Simulation summary

At the r2SCAN meta-GGA level, hexagonal La₂Zn₆Ge₃ (space group P-62m, No. 189) shows an energy of formation of -0.52 eV/atom.